{"compound": "H|Ge1Si1|H at +0.45% strain with 15×10¹² electrons per cm²", "method": "Quantum ESPRESSO (PBE, charged gate)", "Stark shift of the gap [meV]": 23}
{"compound": "F|Si4|CN at +2.7% strain with 17×10¹² holes per cm²", "method": "Our DFT code (LDA, charged gate)", "Stark shift of the gap [meV]": 11, "gate voltage [V]": -3.58, "capacitance-equivalent thickness [nm]": 1.78}